At the HSE level, interstitial O near the interface of SiO2 on the polar faces of GaN (6.2 Å into the amorphous SiO2 from interface 1, the Ga face, (0001), of GaN against SiO2, bonded to 1 O + 1 Si at charge +1, bonded to 1 Ga + 1 Si at charge -2) (remark: one site in one model) shows a net spin magnetic moment in charge state 0 of 0.00 μ_B, a distance from the O atom to its nearest bonded neighbour, O, charge state 0 of 1.452 Å and a Q(O) from IAO analysis, charge state 0 of -0.49 e.
At the RPBE on rescaled r2SCAN geometries level, one phosphorus atom captured by a single vacancy in tantalum [Im-3m] (phosphorus uptake from gaseous P2 at a site bordered by 14 Ta, counting the cost of creating the vacancy) (remark: not checked against measurements) shows an E$_{sol}$ (no ZPE) of -1.00 eV and a ΔE$_{sol}$ (with r2SCAN ZPE correction) of -1.00 eV.
At the r2SCAN+rVV10 level, the band of the antisymmetric C-H stretch of CH3 bonded to Si (10 modes per cell) at the reacting site after the step O-H* + SiMe3(NMe2) → O-SiMe3* + HNMe2 on α-cristobalite SiO$_2$(101) with 2.4 trimethylsilyl-capped oxygen atoms and 2.4 OH groups per nm² (1.6 nm² supercell) (remark: such values missed their lab check in r2SCAN+rVV10; one of several forms of this termination; the product may have lower forms) shows an intensity-weighted mean harmonic frequency of 3105 cm^-1, a Morse-corrected vibrational frequency of 2979 cm^-1 and a harmonic freq. (deuterated, H → D) of 2295 cm^-1.
According to r2SCAN ΔSCF on r2SCAN+rVV10 geometries, a C atom (in C4H11NSi; bonded to 3 H and C) of reacted SiH3(NEt2) (split into C4H11NSi (on Mo) and 2 × H (on Mo)) on bare Mo(110) (coverage 0.89 per nm²) (remark: its lab check passed, but had no case like this; other products may be lower; the hole is probably overscreened in this small cell; a charge-transfer final state, so the main line may lie higher) has a binding energy of the C 1s photoemission line (zero at the Fermi level, calibrated using one measured line) of 285.61 eV.